Calculated properties

compound, symmetry, system, functional, computed band gap [eV]
ordered Ge0.5Si0.5O2, Cc, under biaxial strain of -1.6% in the (001) plane, PBE0@PBE, 6.85